Simulation summary

## FeIr5 intermetallic (Cmmm)
PBEsol results
largest phonon-limited transport spin polarisation along any direction: 0.00 %
magnitude of the average transport spin polarization (electron–phonon scattering only): 0.00 %
smallest principal value of the phonon-limited resistivity tensor at 300 K: 17.19 micro-ohm cm